Calculated properties

At the PBE level, β-Si$_3$N$_4$ in P6$_3$/m (-1% biaxial strain parallel to (10$\bar{1}$0)) shows a hole eff. mass (directional harmonic avg.) of 1.017 m_e, a strain-induced change in total energy of 3.053 meV per atom and an average in-plane normal stress (+ tensile, − compressive) of -4.609 GPa. According to LDA, Ge$_3$Si$_3$N$_8$ in R3 (-1.6% biaxial strain parallel to (0001)) (remark: doubtful) has a hole eff. mass (directional harmonic avg.) of 1.291 m_e and a strain-induced change in total energy of 9.578 meV per atom. According to LDA, alpha-Ga$_4$GeO$_8$ (sheared by +2.25% between the [010] and [001] axes) has a hole eff. mass (directional harmonic avg.) of 3.027 m_e. According to rSCAN, YGaO$_3$ in P6$_3$/mmc has a hole eff. mass (directional harmonic avg.) of 1.184 m_e. At the PBE level, cubic InP in F$\bar{4}$3m (-2% biaxial strain parallel to (001)) shows a hole eff. mass (directional harmonic avg.) of 0.097 m_e, a strain-induced change in total energy of 5.810 meV per atom and an average in-plane normal stress (+ tensile, − compressive) of -1.791 GPa. In the lab, unstrained InP (F-43m) shows a hole mass of 0.64 m_e. According to PBE, Mg$_2$CdZn$_3$O$_6$ in Cm (+1% biaxial strain parallel to (001)) (remark: doubtful: the differences between the cells may be largely numerical noise or rounding) has a hole eff. mass (directional harmonic avg.) of 0.715 m_e. According to LAK, La$_2$TaNbO$_8$ in P2 has a hole eff. mass (directional harmonic avg.) of 1.971 m_e. At the r2SCAN+D3(BJ) level, CuBiSCl2 in Cmcm (remark: doubtful) shows a hole eff. mass (directional harmonic avg.) of 1.169 m_e. According to vdW-DF-cx, HfZrO4 in Pmmn (remark: doubtful) has a hole eff. mass (directional harmonic avg.) of 1.191 m_e. At the AM05 level, TaVO$_5$ in Cm shows a hole eff. mass (directional harmonic avg.) of 2.212 m_e. According to PBE, MgCd2ZnO4 in Pm has a hole eff. mass (directional harmonic avg.) of 0.399 m_e. At the LDA level, Ge$_2$SSe in P2$_1$/m shows a hole eff. mass (directional harmonic avg.) of 0.469 m_e. At the PBEsol level, NaCrSe$_2$ in R$\bar{3}$m (uniaxially strained by -0.75% along [1$\bar{1}$00]) (remark: doubtful) shows a hole eff. mass (directional harmonic avg.) of 3.313 m_e. At the r2SCAN level, ZrTi3O8 in P2 (+1.6% uniaxial strain along [001]) shows a hole eff. mass (directional harmonic avg.) of 2.135 m_e, a strain-induced change in total energy of 2.181 meV per atom and a σ$_{uniaxial}$ (tensile > 0) of 4.082 GPa. According to PBE, Li$_6$ZnO$_4$ in P4$_2$/nmc has a hole eff. mass (directional harmonic avg.) of 1.808 m_e. According to PBE+D3(BJ), a 2D form of CuAlI$_4$ (in-plane ε$_{xx}$ = ε$_{yy}$ = -0.5%) (remark: doubtful) has a hole eff. mass (directional harmonic avg.) of 0.804 m_e. At the PBE+D3 level, Cs$_2$S$_3$ in Cmc2$_1$ shows a hole eff. mass (directional harmonic avg.) of 3.547 m_e. At the LDA level, cotunnite (PbCl$_2$) (+2.25% biaxial strain parallel to (010)) (remark: doubtful) shows a hole eff. mass (directional harmonic avg.) of 2.008 m_e. At the PBE level, Ag$_4$AlGa$_3$O$_8$ in P$\bar{3}$m1 (remark: doubtful) shows a hole eff. mass (directional harmonic avg.) of 2.105 m_e. According to PBE, MgZnSn$_2$O$_6$ in R3 (+3% biaxial strain parallel to (11$\bar{2}$0)) (remark: doubtful) has a hole eff. mass (directional harmonic avg.) of 2.370 m_e. At the r2SCAN level, CdHgS$_2$ in R3m shows a hole eff. mass (directional harmonic avg.) of 0.178 m_e. At the GLLB-SC level, SiO$_2$ in Ama2 (+1% biaxial strain parallel to (100)) shows a hole eff. mass (directional harmonic avg.) of 4.088 m_e. According to PBEsol, GeSiO$_4$ in C2/c has a hole eff. mass (directional harmonic avg.) of 1.905 m_e. At the rVV10 level, WMoTeSe$_3$ in P1 (uniaxially strained by -1% along [001]) (remark: doubtful: it relaxed to a cell whose proportions differ from the given one's by over 8%) shows a hole eff. mass (directional harmonic avg.) of 1.116 m_e, a strain-induced change in total energy of 1.023 meV per atom and a σ$_{uniaxial}$ (tensile > 0) of -1.458 GPa.